Crystal & Space group & Case & Method & Remark & Calculated band gap E$_{g}$ [eV] & measured \\
\hline
Pb$_{2}$Cd$_{2}$SSe$_{3}$ & Pm & - & HSE06 & - & 0.97 & - \\
BS & R3m & - & vdW-DF-cx & - & 1.82 & BS (rhombohedral (r-BS), R-3m): optical gap 3.1 eV (powder, absorption onset at 400 nm, p-type, UV-vis absorption) \\
ScCuOS & R$\bar{3}$m & - & TASK & - & 1.82 & - \\
MgCaO$_{2}$ & Pmmn & - & mBJ & - & 6.03 & - \\
hexagonal Fe$_{3}$Sn & - & +5.4% shear strain between [11-20] and [0001] & LDA & - & 0.00 & - \\
BaSrCdF$_{6}$ & Imm2 & - & GW (G0W0 from r2SCAN) & - & 7.95 & - \\
KNa$_{2}$AsO$_{4}$ & I$\bar{4}$2m & - & HSE06 & - & 5.44 & - \\
ZnIn$_{2}$SnP$_{4}$ & I$\bar{4}$2m & - & HSE06 & - & 1.47 & - \\
GaAl$_{4}$P$_{5}$ & I$\bar{4}$ & +1% biaxial strain in the (110) plane & DD-PBE0 & - & 2.20 & - \\
Rb$_{2}$PbSe$_{2}$O$_{8}$ & R$\bar{3}$m & - & DSH & - & 7.16 & - \\
rubidium niobate & P4mm & - & TASK & - & 2.52 & - \\
rhodium diphosphide & P2$_{1}$/c & on the lattice of AgP2 & HSE06 & - & 0.00 & - \\
Cs$_{3}$BS$_{3}$ & P6$_{3}$/m & - & DD-r2SCANH & - & 4.42 & - \\
hafnium diselenide & Pbca & - & DD-r2SCANH & - & 1.59 & HfSe2 (P-3m1): band gap 1.13 eV (n-type) \\
TaRuCo & P6$_{3}$/mmc & +3% uniaxial strain along [0001] & r²SCAN & - & 0.00 & - \\
SiGe & Pnnm & - & HSE06 & - & 0.95 & Si0.5Ge0.5 (alloy, amorphous): optical gap 1.45 eV (film, hydrogenated a-Si,Ge:H, about 50 at.% Ge, glow discharge, Tauc plot) \\
Y3PSe2 & P-3m1 & - & HSE06 & - & 0.00 & - \\
In$_{5}$PAs$_{3}$Sb & Imm2 & - & r²SCAN & doubtful: the gap is so narrow that the bands may be crossed or inverted & 0.05 & - \\
ScInS3 & R3c & - & revPBE0 & - & 3.43 & - \\
SrCaAuGa & R3m & - & HISS+SOC & - & 0.00 & - \\
CdZnHg$_{2}$STe$_{3}$ & Amm2 & - & evGW0@r2SCAN & - & 0.62 & - \\
CaTi2O4-type magnesium aluminate & - & +1% uniaxial strain along [001], other dimensions held & GW (G0W0 from r2SCAN) & - & 8.15 & - \\
PbSnS$_{2}$ & P2$_{1}$/m & - & HSE06 & - & 1.12 & PbSnS2 (Pnma): optical gap 1.05 eV \\
Zn$_{4}$RhCu & I4/mmm & - & HSE06 & - & 0.00 & - \\